DFT results

Pd6Se7Cl [Pm], large pair separation; HISS (remark: doubtful: it includes the strain energy of another functional's geometry); energy change ΔE on forming the pair from isolated defects: -0.007 eV
Cd4GaP7 [P1], large pair separation; optB86b-vdW (remark: doubtful: it includes the strain energy of another functional's geometry); energy change ΔE on forming the pair from isolated defects: -0.273 eV
Mg4B15Ge [P1], large pair separation; CHGNet 0.3.0 (machine-learned potential) (remark: doubtful: the cells may differ in a second way, such as a distortion that only some of them made, so their differences needn't come from the stated change); energy change ΔE on forming the pair from isolated defects: -1.223 eV
CdIn7P4As3Sb [P1], near configuration; OFR2 (remark: doubtful: it includes the strain energy of another functional's geometry); energy change ΔE on forming the pair from isolated defects: 0.302 eV
Cu4Zn2Si2TeSe7 [P1], close pair; r²SCANh (remark: doubtful: it includes the strain energy of another functional's geometry); energy change ΔE on forming the pair from isolated defects: 0.143 eV
AlCo7Si8 [P1], near configuration; DFT-PBEsol; energy change ΔE on forming the pair from isolated defects: 0.151 eV
InAg8Te6 [P1], large pair separation; DFT-PBEsol (remark: doubtful: the cells may differ in a second way, such as a distortion that only some of them made, so their differences needn't come from the stated change); energy change ΔE on forming the pair from isolated defects: -0.006 eV
YZr5Ti6Ir6 [P-1], near configuration; SevenNet-l3i5 (machine-learned potential); energy change ΔE on forming the pair from isolated defects: -0.084 eV